{"formula": "triclinic LaPd8In2", "sg": "P-1", "case": "Au-on-Pd substitution (site 4 of 4), 1 in 24", "xc": "PET-OMat-S (machine-learned potential)", "substitution energy E_sub [eV]": 0.1}
{"formula": "trigonal Zr2SnPtS8", "sg": "P-3m1", "case": "vanadium-on-Pt substitution, 1 in 4", "xc": "SevenNet-l3i5 (machine-learned potential)", "remark": "doubtful: it includes the strain energy of another functional's geometry", "substitution energy E_sub [eV]": -0.9}